4-atom Mg cluster on the bare, p(2×2)-reconstructed Ge(100) surface with buckled dimers, unreacted with the surface by r²SCAN+rVV10 (remark: this method missed its lab check; an atom lies within the surface; may include a change of the surface itself; the flat form isn't level) => energy difference between heaped or upright and flat-lying structures (former minus latter) 1.02 eV